PET-OMat-S (machine-learned potential) predicts that the yttrium scandium sulfide YSc₂S₃ (space group P-3m1) has a shear modulus (Hill average) of 38.03 GPa, a Young's modulus (Hill average) of 100.8 GPa, an elastic constant C11 of 144.6 GPa, an elastic constant C12 of 59.03 GPa, an elastic constant C13 of 83.97 GPa and an elastic constant C33 of 121.1 GPa.
DFT (PBEsol) predicts that Cs2K2OI2 (space group I4/mmm) has a shear modulus (Hill average) of 5.03 GPa, a Young's modulus (Hill average) of 13.26 GPa, an elastic constant C11 of 26.67 GPa, an elastic constant C12 of 11.30 GPa, an elastic constant C13 of 4.16 GPa and an elastic constant C33 of 20.05 GPa.
PET-OMat-S (machine-learned potential) gives the Ti-Co-Al-Ga compound Ti₄Co₂AlGa₅ (space group I4mm) a shear modulus (Hill average) of 68.41 GPa, a Young's modulus (Hill average) of 173.9 GPa, a highest zone-centre vibration of the computed cell of 327.4 cm⁻¹, an energy of mixing from Ti2CoAl3 and Ti2CoGa3 in the P4/mmm structure of -10.82 meV/atom, a Poisson's ratio (Hill average) of 0.271 and a longitudinal speed of sound in a polycrystal of 5.781 km/s.
PET-OMAD-S (machine-learned potential) predicts that CaBePH (space group P3m1) has a shear modulus (Hill average) of 53.61 GPa, a Young's modulus (Hill average) of 128.1 GPa, an elastic constant C11 of 166.3 GPa, an elastic constant C12 of 45.48 GPa, an elastic constant C13 of 31.56 GPa and an elastic constant C33 of 101.9 GPa.
Stillinger-Weber (force field) gives CdZn2STe2 (space group I-4m2) a shear modulus (Hill average) of 24.57 GPa, a Young's modulus (Hill average) of 65.22 GPa, an elastic constant C11 of 94.12 GPa, an elastic constant C12 of 42.90 GPa, an elastic constant C13 of 51.50 GPa and an elastic constant C33 of 86.33 GPa.
DFT (PBEsol) gives anti-K2NiF4-type Ca₄As₂O a shear modulus (Hill average) of 43.79 GPa, a Young's modulus (Hill average) of 106.2 GPa, an elastic constant C11 of 136.4 GPa, an elastic constant C12 of 22.51 GPa and an elastic constant C13 of 30.02 GPa.
MACE-MPA-0 (machine-learned potential) predicts that the V-Mn-Ir-Pt compound VMnIrPt (space group Pmmm) has a shear modulus (Hill average) of 132.8 GPa, a Young's modulus (Hill average) of 331.8 GPa, a Poisson's ratio (Hill average) of 0.249, a longitudinal speed of sound in a polycrystal of 5.216 km/s, a transverse speed of sound in a polycrystal of 3.017 km/s and an elastic Debye temperature of 413.4 K.
PET-OMAD-S+D3(BJ) (machine-learned potential) gives the mercury gallium aluminum selenide HgGaAlSe₄ (space group I-4) a shear modulus (Hill average) of 21.34 GPa, a Young's modulus (Hill average) of 54.61 GPa, an elastic constant C11 of 57.27 GPa, an elastic constant C12 of 26.73 GPa, an elastic constant C13 of 36.06 GPa and an elastic constant C33 of 62.51 GPa.
PET-OMat-S (machine-learned potential) gives Cd2Mg3ZnTe6 (space group P1) a shear modulus (Hill average) of 13.45 GPa, a Young's modulus (Hill average) of 35.77 GPa, a highest zone-centre vibration of the computed cell of 251.6 cm⁻¹, an energy of mixing from CdZn2Te3 and CdMg2Te3 in the Cc structure of 3.377 meV/atom, a Poisson's ratio (Hill average) of 0.330 and a longitudinal speed of sound in a polycrystal of 3.408 km/s.
MACE-MPA-0 (machine-learned potential) gives LaScSbTe (space group R3m) a shear modulus (Hill average) of 29.83 GPa, a Young's modulus (Hill average) of 75.89 GPa, an elastic constant C11 of 93.67 GPa, an elastic constant C12 of 31.71 GPa, an elastic constant C13 of 42.38 GPa and an elastic constant C33 of 79.09 GPa.
PET-OMAD-S (machine-learned potential) predicts that Al2AsSb (space group P3m1) has a shear modulus (Hill average) of 29.39 GPa, a Young's modulus (Hill average) of 75.24 GPa, an elastic constant C11 of 97.01 GPa, an elastic constant C12 of 40.06 GPa, an elastic constant C13 of 31.17 GPa and an elastic constant C33 of 115.1 GPa.
DFT (PBEsol) gives ZrTa₂CN₂ (space group I4mm) a shear modulus (Hill average) of 169.0 GPa, a Young's modulus (Hill average) of 425.6 GPa, an elastic constant C11 of 534.5 GPa, an elastic constant C12 of 311.0 GPa, an elastic constant C13 of 106.9 GPa and an elastic constant C33 of 555.2 GPa.
EAM (force field) predicts that the Ta-W compound TaW₇ (space group P4/mmm) has a shear modulus (Hill average) of 144.9 GPa, a Young's modulus (Hill average) of 373.5 GPa, an elastic constant C11 of 491.6 GPa, an elastic constant C12 of 190.4 GPa, an elastic constant C13 of 202.9 GPa and an elastic constant C33 of 473.4 GPa.
PET-MAD-S 1.6 (machine-learned potential) predicts that the zirconium aluminum silicide ZrAl₂Si₂ (space group P-3m1) has a shear modulus (Hill average) of 34.48 GPa, a Young's modulus (Hill average) of 92.85 GPa, an elastic constant C11 of 122.5 GPa, an elastic constant C12 of 87.86 GPa, an elastic constant C13 of 74.29 GPa and an elastic constant C33 of 204.4 GPa.
PET-MAD-S 1.6 (machine-learned potential) predicts that NbNS (space group Immm) has a shear modulus (Hill average) of 74.33 GPa, a Young's modulus (Hill average) of 188.8 GPa, a Poisson's ratio (Hill average) of 0.270, a longitudinal speed of sound in a polycrystal of 6.641 km/s, a transverse speed of sound in a polycrystal of 3.729 km/s and an elastic Debye temperature of 507.9 K.
rigid-ion Morse (force field) gives Ba6GeO8 (space group Fm-3m) a shear modulus (Hill average) of 35.76 GPa, a Young's modulus (Hill average) of 89.97 GPa, an elastic constant C11 of 125.2 GPa, an elastic constant C12 of 30.39 GPa, an elastic constant C44 of 29.57 GPa and a Poisson's ratio (Hill average) of 0.258.